DFT results

V2Nb4C3 (space group P31m, #157) / SCAN / volume 13.1 Å³/atom